amorphous Ga-Zn oxide (Ga:Zn = 2:1), O atom (neighbours Ga at 1.81 Å (which has 4 O), Ga at 1.91 Å (5 O), Zn at 1.99 Å (4 O)), defect-free, quenched sample 4 by r2SCAN meta-GGA (remark: not checked against measurements; a learned potential made the glass) -> initial-state O 1s binding-energy shift (relative to its element's mean in the defect-free film) -0.24 eV
CO on I-precovered Mo(110) (6.2 I/nm²), slab cell with a surface area of 1.12 nm² by rev-vdW-DF2 -> net Bader charge on the adsorbate -0.56 e, work function change on adsorption 0.14 eV, highest harmonic wavenumber of the adsorbate 1813 cm-1
reaction of Pt(CH3)2(CO)2 with Si2H6 to form Pt(SiH3)(CH3)(CO)2 and SiH3CH3 in the gas phase by PW6B95-D3(BJ)//ωB97X-D3(BJ) (remark: not checked against measurements) -> reaction enthalpy at 298 K -85.0 kJ/mol
otherwise H-passivated (110) surface of Si, band of the Si-H stretch of SiH bonded to three Si (the higher in wavenumber of 2 such; one mode per cell) at the reacting site after the step SiH3CH3(g) → SiH3* + CH3* (at two bonded surface atoms (bare Si and bare Si)), 1.3 nm² per periodic cell by r²SCAN+rVV10 (remark: the product may have lower forms) -> mean length of the stretching bonds 1.490 Å, Cartesian force constant between the bond's two atoms (along the bond) 16.1 eV/Å²
Pca2_1 Hf0.5Zr0.5O2 (010) slab in vacuum (2 cation layers), P along c, Hf/Zr alternating planes, lateral lattice relaxed, areas as cut, bare slab by r²SCAN on r²SCAN+rVV10 geometries (remark: not checked against measurements; the film left that phase as it relaxed, and what it became depends on the search) -> excess energy per surface area (mean of both faces, relative to the crystal) 0.788 J/m², energy relative to the bulk monoclinic (P21/c) phase 708.2 meV per cation
a free-standing (101) film of 8 cation layers cut from polar orthorhombic (Pca21) HfO2, polar axis c, with 3 H2O taken up on each face per 36 Å² cell by r²SCAN+rVV10 (remark: not checked against measurements; the bare film is only metastable; it may have no barrier to the lower form; sensitive to the arrangement of H; only metastable) -> change in ionisation energy from the bare film (from the bulk band edge, mean of both faces) -0.51 eV
the reaction SiHCl3* → SiCl3* + H* on Si-terminated Mo3Si(110) precovered with 3.7 N(CH3)2 per nm², 1.35 nm² cell by r²SCAN+rVV10//rev-vdW-DF2 (remark: the same calculation in rev-vdW-DF2 missed its lab check on clean surfaces' barriers; the layer rearranges into a higher form than its reference, and a lower one may exist; the search may have missed a lower arrangement of the layer; it binds differently on the clean surface; the clean surface's value is doubtful) -> energy of the transition state less that on the clean surface, both relative to the gas 0.67 eV
amorphous indium-zinc oxide (1:2 In:Zn), O atom (bonded to 2 In and 2 Zn; 3.37 Å from the defect) at interstitial H (charge +1; as a hydroxyl; nearest metals In at 2.5 Å, In at 2.5 Å, In at 2.6 Å, In at 2.7 Å and In at 3.5 Å) by r2SCAN meta-GGA (remark: such values missed their lab check; a learned potential made the glass; includes a lasting rearrangement of the glass; the sign means little, as η is near 1) -> quadrupole coupling C_Q of ¹⁷O -1.92 MHz, field-gradient asymmetry η 0.93
unpassivated clean InAs(110) surface, reaction Sb(CH3)3(g) → Sb(CH3)2* + CH3* (dissociative adsorption; Sb(CH3)2 goes to the As atom and CH3 to the In atom) at two bonded surface atoms (bare In and bare As), in-plane supercell area 1.57 nm² by transition-state theory on HSE06-D3(BJ)//r²SCAN+rVV10 (remark: r2SCAN+rVV10 missed its lab check on barriers; a higher saddle may lie on the way) -> log10 of the rate of crossing the barrier in s⁻¹ (from the gas at 1 Torr, per free site, 400 °C) -5.7, log10 of the rate of crossing the barrier in s⁻¹ (from the gas at 1 Torr, per free site, 550 °C) -4.5, log10 of the rate of crossing the barrier in s⁻¹ (from the gas at 1 Torr, per free site, 700 °C) -3.6, log10 of the rate constant of crossing the barrier in s⁻¹ (from the adsorbed state, 400 °C) -2.6, log10 of the rate constant of crossing the barrier in s⁻¹ (from the adsorbed state, 550 °C) 0.2, log10 of the rate constant of crossing the barrier in s⁻¹ (from the adsorbed state, 700 °C) 2.2
TiBr4 adsorbed on Si-terminated C54-TiSi2(111) precovered with 5.9 I per nm², 1.36 nm² cell by optB88-vdW//rev-vdW-DF2 (remark: the same calculation in rev-vdW-DF2 missed its lab check on clean surfaces; the layer has a lower arrangement that the search missed) -> adsorption energy (negative if bound) -0.69 eV
4H-SiC(0001), with one H on each top Si atom, band of the rock of CH3 bonded to N (mixed with the antisymmetric N-C stretch of CH3 bonded to N; the 3rd highest in wavenumber of 3 such; 6 modes per cell) at the reacting site after the step Si-H* + Hf(NMe2)4 → Si-Hf(NMe2)3* + HNMe2, 1.0 nm² cell by rev-vdW-DF2 (remark: not checked against measurements; the product may have lower forms) -> infrared intensity (per cell, field normal to the surface) 0.8 km/mol
gas-phase protolysis ScCp3 + N2H4 → Sc(NH2NH)Cp2 + CpH by transition-state theory with Eckart tunneling on PW6B95-D3(BJ)//ωB97X-D3(BJ) (remark: the same calculation in ωB97M-V missed its lab check on rates) -> log10 of the rate constant in cm³ molecule⁻¹ s⁻¹ (100 °C, high-pressure limit) -16.4, log10 of the rate constant in cm³ molecule⁻¹ s⁻¹ (200 °C, high-pressure limit) -16.1, log10 of the rate constant in cm³ molecule⁻¹ s⁻¹ (300 °C, high-pressure limit) -15.9, log10 of the rate constant in cm³ molecule⁻¹ s⁻¹ (400 °C, high-pressure limit) -15.7
otherwise clean Si0.25Ge0.75(001)-2×1, band of the bend of SiH bonded to two Ge and Si (the higher in wavenumber of 2 such; one mode per cell) at the reacting site before the step Cl* + H* → HCl(g) (at neighbouring atoms of two dimers in one row (Si-Cl and Si-H)), 2.5 nm² cell by r²SCAN+rVV10 -> harmonic wavenumber 613 cm-1, harmonic wavenumber with D in place of H 452 cm-1
gallium substituting for hafnium near the interface of amorphous HfO2 on amorphous InGaZn4O7, z = 1.0 Å into a-HfO2 (z = 0 at interface 1), bonding neighbors: 7 O by TASK (remark: one site in one model; shallow levels aren't counted; includes a wider rearrangement of the stack) -> stable charge with the Fermi level at the VBM of amorphous InGaZn4O7 1 e, stable charge with the Fermi level at the CBM of amorphous InGaZn4O7 -1 e
amorphous indium-gallium oxide (1:5 In:Ga), O atom (bonded to 3 Ga; 2.71 Å from the defect) at interstitial H (charge -1; as H on metal; nearest metals Ga at 1.6 Å, In at 2.1 Å, Ga at 3.0 Å, Ga at 3.0 Å and Ga at 3.3 Å) by HSE06 on r²SCAN geometries (remark: such values missed their lab check; a learned potential made the glass; usually not the lowest form at this charge) -> quadrupole coupling C_Q of ¹⁷O 5.95 MHz
dinickel silicide (Pnma, orthorhombic), interstitial P atom, P_Si plus the kicked-out Si atom, p_P2 = 1 bar, competing compounds not considered by r2SCAN meta-GGA (remark: not checked against measurements; the lowest interstitial has a host atom off its site, which may take a high barrier to reach; in the undisturbed crystal it would dissolve less, bind to vacancies more strongly and perhaps move faster) -> log10 of the solubility in P atoms per host atom (100 °C) -37.4, log10 of the solubility in P atoms per host atom (400 °C) -23.1, log10 of the solubility in P atoms per host atom (800 °C) -16.4
AlH2Cl* → AlHCl* + H* on Al/Cu-terminated η2-CuAl(001) (axes b < c < a) by harmonic transition-state theory on optB88-vdW//rev-vdW-DF2 (remark: the same calculation in rev-vdW-DF2 missed its lab check on barriers) -> log10 of the forward rate constant in s⁻¹ (200 °C) 5.4, log10 of the forward rate constant in s⁻¹ (300 °C) 6.8, log10 of the forward rate constant in s⁻¹ (400 °C) 7.7, log10 of the backward rate constant in s⁻¹ (300 °C, per site at unit coverages) 7.2, log10 of the reaction probability per collision from the gas (300 °C) 0.0
hexagonal germania, H–vacancy defect pair (H_i–V_Ge), charge -3, C1 symmetry, atom: the defect's H, with 1 O as neighbours by r2SCAN meta-GGA -> distance H···O (to the nearest acceptor that the O-H faces) 1.5 Å, distance O···O (to the nearest acceptor that the O-H faces) 2.55 Å, angle O-H···O (to the nearest acceptor that the O-H faces) 178 degrees
amorphous In-Ga-Zn-O (In:Ga:Zn = 1:1:2), O atom (bonded to 1 In, 1 Ga and 1 Zn; 2.73 Å from the defect) at an O vacancy (charge 0; the missing O was bonded to 1 Ga and 3 Zn; nearest metals Ga at 1.4 Å, Zn at 1.7 Å, Zn at 1.7 Å, Zn at 2.3 Å and Zn at 3.3 Å) by r2SCAN meta-GGA (remark: such values missed their lab check; a learned potential made the glass) -> quadrupole coupling C_Q of ¹⁷O 4.38 MHz, field-gradient asymmetry η 0.36
octafluorocyclobutane adsorbed on hydroxylated rutile SnO2(110), with 4.7 terminal OH and 4.7 bridging OH per nm², non-dissociative adsorption, θ = 0.78 nm⁻² by r²SCAN+rVV10 -> net Bader charge on the adsorbate -0.03 e, vacuum level shift on adsorption -0.01 eV
Si2H6* → SiH3SiH2* + H* step on IrSi(011) with Si termination, axes b < a < c, and 5.1 F per nm² preadsorbed, slab cell with a surface area of 1.57 nm² by optB88-vdW//rev-vdW-DF2 (remark: the same calculation in rev-vdW-DF2 missed its lab check on clean surfaces' barriers; any barrier to entering the layer is left out) -> energy of the transition state relative to the gas-phase reactant -0.74 eV
H3PO4-facilitated water attack on cluster-modeled SiGe (Si(OH)3-GeH3) with Si-Ge bond rupture in an aqueous medium, plus 3 explicit H2O, etchant conc. 1 M, proceeding associatively by r²SCAN-D4/SMD//B3LYP-D4 (remark: this method missed its lab check) -> Gibbs energy of the product complex relative to the separated reactants (25 °C) -69.3 kJ/mol
rock salt-type Al0.75Sc0.25N:Ca,Ti (8.33% Ca, 8.33% Ti, relative to all cations), stress-free, Al28Sc12Ti4Ca4N48 SQS supercell, one configuration by r2SCAN meta-GGA (remark: the same calculation in r2SCAN+rVV10 missed its lab check) -> energy relative to the wurtzite phase 153.9 meV per formula unit
reaction Ir(hfac)(CO)2* → Ir(CO)2* + hfac* on Ir(211) precovered with 7.7 NH per nm², 1.82 nm² cell, hfac: hexafluoroacetylacetonate by optB88-vdW//rev-vdW-DF2 (remark: the same calculation in rev-vdW-DF2 missed its lab check on clean surfaces' barriers; the barrier may be far too high, as the path may not begin at the reactant's lowest pose; DFT didn't follow the whole path; it binds differently on the clean surface) -> energy of the transition state less that on the clean surface, both relative to the gas 2.68 eV
w-aluminum nitride, H–Sc defect pair (H_i–Sc_Al), N↑ − N↓ equivalent to 0 μB at q = +1 and 1 μB at q = 0, higher-lying local minimum at q = +1 by HISS (remark: one charge is never the lowest (negative U); one vibration describes it poorly; such barriers missed their lab check, and real ones can be far lower) -> classical capture barrier from the configuration-coordinate curves (hole capture at charge 0) 0.08 eV
indium gallium zinc oxide (R3m, rhombohedral), Br at the O position, direction-averaged, ordered crystal model, O site in a 1 Ga/3 Zn coordination shell, defect charge q = +1, phonon-electron scattering omitted by HSE06 (partly with r²SCAN force constants) + T-matrix and Boltzmann transport (remark: the same calculation in r2SCAN missed its lab check on dopants that give free carriers; the defect's scattering is probably a little low; the real, disordered material conducts heat much less well) -> lattice thermal conductivity at 300 K (1e17 defects/cm³) 24.6 W/(m K), lattice thermal conductivity at 300 K (1e18 defects/cm³) 24.5 W/(m K), lattice thermal conductivity at 300 K (1e19 defects/cm³) 23.3 W/(m K), lattice thermal conductivity at 300 K (1e20 defects/cm³) 18.8 W/(m K), lattice thermal conductivity at 300 K (1e21 defects/cm³) 11.6 W/(m K)
Ru(0001) surface with a (2×2) overlayer of O in hcp hollows at 0.25 ML coverage, band of the skeletal bend at W bonded to five F and O (mixed with the Ru-F stretch of F bonded to Ru and W; one mode per cell) at the reacting site after the step WF6 → WF5* + F*, 1.0 nm² per periodic cell by r²SCAN+rVV10 (remark: such values missed their lab check in r2SCAN+rVV10; the product may have lower forms) -> harmonic wavenumber 353 cm-1
amorphous In-Ga-Zn-O (In:Ga:Zn = 2:1:2), hydroxyl's O at interstitial H (charge -1; with two electrons trapped on metals) by HSE06 ΔSCF on r²SCAN geometries (remark: a learned potential made the glass; most sites may ionize in a larger cell; some sites aren't minima in HSE06; most sites include a lasting rearrangement of the glass; most sites are probably less stable than at charge +1) -> scatter (1σ) of the core-level O 1s binding-energy shift (over 30 sites) 0.46 eV
amorphous indium-gallium oxide (2:1 In:Ga), O atom (bonded to 2 In and 1 Ga; 3.87 Å from the defect) at an O vacancy (charge +2; the missing O was bonded to 4 In; nearest metals In at 2.3 Å, In at 2.3 Å, In at 2.5 Å, In at 2.7 Å and Ga at 3.8 Å) by r2SCAN meta-GGA (remark: not checked against measurements; a learned potential made the glass; without the cell's charged background, about 0.2 eV higher per unit of positive charge; with the core hole its sign may differ) -> initial-state O 1s binding-energy shift (relative to its element's mean in the defect-free film) 0.23 eV, initial-state O 1s binding-energy shift (relative to the same atom without the defect) 0.52 eV
adsorbate-free Cu(111), surface Cu atom (bonded to 9 Cu, and to W of the adsorbate; 0.1 Å above the adsorbate-free surface's top heavy atom; one of 3 alike) beside the adsorbed product of the step WCl4* → WCl3* + Cl* (earlier: WCl5 dissociates at its bond to Cl), coverage 1.14 × 10¹⁴ cm⁻² by PBEsol ΔSCF on r²SCAN+rVV10 geometries (remark: its lab check passed, but had no case like this; the product may have lower forms) -> core-level Cu 2p3/2 binding energy (from the Fermi level, calibrated to one measured line) 932.59 eV, core-level Cu 2p3/2 binding-energy shift (relative to the substrate's own line) -0.22 eV
Ti-substituted Pca2₁ HfO2, 6.25% of cation sites, ε = -2% (biaxial), (111) film, Hf30Ti2O64 SQS supercell, uniform P reversal, spacer and polar layers trading places by r²SCAN+rVV10 (remark: not checked against measurements) -> switching barrier 66.2 meV per formula unit, energy of the reversed state relative to the start, with the dopants left in place 0.0 meV per formula unit, spontaneous polarization (half the charge switched along c) 59.1 μC/cm², spontaneous polarization (normal to the film) 35.3 μC/cm²
freestanding corundum-type Al2O3 (α phase, R-3c) nanosheet with (0001) faces and a thickness of 7 cation layers, indices on the 4.8×4.8×13.0 Å cell, (2×2) cell, no passivation, 2 Mg_Al and 1 V_O per 78 Å² supercell, dopants in the top cation layer by r²SCAN+rVV10 (remark: not checked against measurements) -> mean effective coordination number of Mg 2.95, mean bond length of Mg 1.844 Å, mean Bader charge of Mg 1.66 e, shortest distance from Mg to Mg 3.64 Å, shortest distance from Mg to O vacancy 2.94 Å, mean change in the bond vectors far from the dopants 0.00 Å